Simulation summary

- Mg8IrAg2 (Immm), 193Ir Mössbauer spectrum: r2SCAN meta-GGA Mössbauer quadrupole splitting of iridium 1.58 mm/s, zz component of the Ir electric-field-gradient tensor in its principal axis system 9.12 ×10²¹ V/m², Ir quadrupolar asymmetry parameter η_Q 0.90
- orthorhombic Cs3AuS (Pnma), gold-197 Mössbauer spectra: r2SCAN+rVV10 Mössbauer quadrupole splitting of gold 0.42 mm/s, zz component of the Au electric-field-gradient tensor in its principal axis system 3.72 ×10²¹ V/m², Au quadrupolar asymmetry parameter η_Q 0.68
- PtIrTe3 (R-3m), 193Ir Mössbauer spectrum: r2SCAN+rVV10 Mössbauer quadrupole splitting of iridium 1.11 mm/s, zz component of the Ir electric-field-gradient tensor in its principal axis system 7.22 ×10²¹ V/m², Ir quadrupolar asymmetry parameter η_Q 0.00
- tetragonal IrPt4Cu3 (I4/mmm), iridium-193 Mössbauer spectra: r2SCAN meta-GGA Mössbauer quadrupole splitting of iridium -0.31 mm/s, zz component of the Ir electric-field-gradient tensor in its principal axis system -2.01 ×10²¹ V/m², Ir quadrupolar asymmetry parameter η_Q 0.00
- tetragonal Sr2IrPt3As4 (P-4m2), iridium-193 Mössbauer spectra: r2SCAN meta-GGA Mössbauer quadrupole splitting of iridium -1.25 mm/s, zz component of the Ir electric-field-gradient tensor in its principal axis system -8.07 ×10²¹ V/m², Ir quadrupolar asymmetry parameter η_Q 0.00
- tetragonal NiPt2Au (P4mm), gold-197 Mössbauer spectra: r2SCAN meta-GGA Mössbauer quadrupole splitting of gold 0.11 mm/s, zz component of the Au electric-field-gradient tensor in its principal axis system 1.02 ×10²¹ V/m², Au quadrupolar asymmetry parameter η_Q 0.00
- monoclinic Ti4Ir2Pt3 (C2/m), iridium-193 Mössbauer spectra: r2SCAN meta-GGA Mössbauer quadrupole splitting of iridium 2.09 mm/s, zz component of the Ir electric-field-gradient tensor in its principal axis system 13.1 ×10²¹ V/m², Ir quadrupolar asymmetry parameter η_Q 0.46
- tetragonal CuAu4Zn4 (I4/mmm), gold-197 Mössbauer spectra: r2SCAN meta-GGA Mössbauer quadrupole splitting of gold -0.47 mm/s, zz component of the Au electric-field-gradient tensor in its principal axis system -4.31 ×10²¹ V/m², Au quadrupolar asymmetry parameter η_Q 0.44
- NdAuAl (Pnma), 197Au Mössbauer spectrum: r2SCAN meta-GGA Mössbauer quadrupole splitting of gold 0.99 mm/s, zz component of the Au electric-field-gradient tensor in its principal axis system 8.13 ×10²¹ V/m², Au quadrupolar asymmetry parameter η_Q 0.98
- orthorhombic ScAuAl (Pnma), gold-197 Mössbauer spectra: r2SCAN meta-GGA Mössbauer quadrupole splitting of gold 1.70 mm/s, zz component of the Au electric-field-gradient tensor in its principal axis system 15.8 ×10²¹ V/m², Au quadrupolar asymmetry parameter η_Q 0.29
- tetragonal AgAu2SiTe4 (I-42m), gold-197 Mössbauer spectra: r2SCAN+rVV10 Mössbauer quadrupole splitting of gold -0.21 mm/s, zz component of the Au electric-field-gradient tensor in its principal axis system -1.98 ×10²¹ V/m², Au quadrupolar asymmetry parameter η_Q 0.00
- monoclinic Ba2AuSn (P2_1/m), gold-197 Mössbauer spectra: r2SCAN meta-GGA Mössbauer quadrupole splitting of gold 4.40 mm/s, zz component of the Au electric-field-gradient tensor in its principal axis system 37.9 ×10²¹ V/m², Au quadrupolar asymmetry parameter η_Q 0.77